Crystal  System  Method  Remark  Log10 of the reaction probability per collision from the gas (300 °C, if the layer doesn't block it)
reaction Ru(CH2CHCHCH2)(PhEt)* → Ru(CH2CHCHCH2)* + PhEt* on Ru(0001) precovered with 7.5 CO per nm²  1.59 nm² cell, PhEt: ethylbenzene  harmonic transition-state theory on RPBE//rev-vdW-DF2  may be too fast, as any rise to the separated fragments isn't counted  -39.1
bond-breaking step HCOOH* → COOH* + hydrogen adatom on iridium (211) with a preadsorbed CH2CHCH2 density of 1.8 nm⁻²  surface cell area 1.09 nm²  harmonic transition-state theory on RPBE//rev-vdW-DF2  any barrier to entering the layer is left out  -3.8
the reaction N2H4* → NH2NH* + H* on Mo(110) precovered with 2.9 (CH3)3CN per nm²  1.75 nm² cell  harmonic transition-state theory on RPBE//rev-vdW-DF2  any barrier to entering the layer is left out  -8.2